DFT results

When the etch step (*Si)(*SiH)2SiH + H2O2(g) → (*Si)(*SiH)2Si(OH) + H2O(g) (H2O2 replacing H) on (110) surface of silicon with every outermost atom terminated by a single hydrogen atom (simulation box with 1.25 nm² in-plane area) is calculated with HSE06-D3(BJ)//r2SCAN+rVV10 (remark: its k-points omit Γ, so the gap may be too wide), the computed energy gap Eg of the thin slab with its surface states prior to the reaction is 2.51 eV, the HOMO level of the slab before the etch step (E_vac = 0) is -5.54 eV, the E_LUMO − E_vac of the slab before reaction is -3.03 eV, the computed band gap Eg of the thin slab after reaction (surface states included, any gas-phase product removed) is 2.51 eV, the highest occupied energy level of the slab relative to vacuum after the reaction step and removal of any gaseous product is -5.63 eV and the slab LUMO energy vs. vacuum after reaction, with any gas-phase product removed is -3.13 eV.

When the reaction O-H* + O-Si(OH)3* → (O)2Si(OH)2* + H2O (condensation; following O-H* + SiCl4 → O-SiCl3* + HCl and then O-SiCl3* + H2O → O-SiCl2(OH)* + HCl and then O-SiCl2(OH)* + H2O → O-SiCl(OH)2* + HCl and then O-SiCl(OH)2* + H2O → O-Si(OH)3* + HCl; the grafted Si is bonded to one O of the surface) on a-SiO₂ at a surface coverage of 4.1 OH/nm² (simulation box cross-sectional area: 1.45 nm2) is calculated with HSE06-D3(BJ)//r2SCAN+rVV10 (remark: one patch of a glass that a learned potential made), the computed initial band gap Eg of the thin slab with its surface states is 7.50 eV, the E_HOMO (slab, vs. vacuum, before reaction) is -8.82 eV, the vacuum-referenced LUMO level of the slab prior to the reaction is -1.32 eV, the computed thin-slab Eg including surface states after reaction and desorption of any gaseous byproduct is 7.36 eV, the highest occupied level of the slab relative to the vacuum level after the reaction and removal of any gaseous product is -9.12 eV and the E_LUMO of the reacted slab vs. vacuum (any gas-phase product removed) is -1.76 eV.

We ran r2SCAN+rVV10 on the reaction N-H* + TiF4 → N-TiF3* + HF (first ligand exchange) on (0001) surface of β-Si₃N₄ covered with NH₂ (6.0 nm⁻²) and NH (6.0 nm⁻²) (simulation box cross-sectional area: 1.50 nm2) and found that its computed initial band gap Eg of the thin slab with its surface states is 3.70 eV, its computed thin-slab band gap including surface states at the transition state is 1.67 eV and its computed thin-slab Eg including surface states after reaction and desorption of any gaseous byproduct is 2.00 eV.

We ran HSE06-D3(BJ)//r2SCAN+rVV10 on the etch step (*GeH)(*Si)2Si(OH) + H2O(g) + H2O(g) → (*Si)2Si(OH)2 + *GeH2 + H2O(g) (H2O breaking the Si-Ge dimer bond, with a second H2O as the proton's relay) on hydrogen-passivated Si₀.₅Ge₀.₅(100)-2×1 surface with a single H bonded to every dimer atom (initial coordination shell of Si: O at 1.66 Å, two Si at 2.35 and 2.36 Å, Ge at 2.47 Å, rupture of the 2.47 Å bond, supercell area 1.22 nm²) (remark: its k-points omit Γ, so the gap may be too wide; one random arrangement of the alloy; the saddle may be that of another motion) and found that its computed band gap of the thin slab at the transition state, including surface states is 2.01 eV.

When the etch step (*Ge)GeI3 → *GeI + GeI2(g) (GeI2 leaving; once the site has reacted with 2 HI) on germanium (100) surface in the 2×1 reconstruction with one hydrogen atom at each end of every dimer (simulation box with 1.28 nm² in-plane area) is calculated with HSE06-D3(BJ)//r2SCAN+rVV10 (remark: its k-points omit Γ, so the gap may be too wide; may include the relief of strain in an etched pit), the computed band gap Eg of the thin slab after reaction (surface states included, any gas-phase product removed) is 1.84 eV, the highest occupied energy level of the slab relative to vacuum after the reaction step and removal of any gaseous product is -5.35 eV and the slab LUMO energy vs. vacuum after reaction, with any gas-phase product removed is -3.51 eV.